{"formula": "GaBSb2", "sg": "R3m", "case": "(11-20) surface, 8.0 Å film", "xc": "DFT-PBE", "CBM depth below vacuum [eV]": 4.21}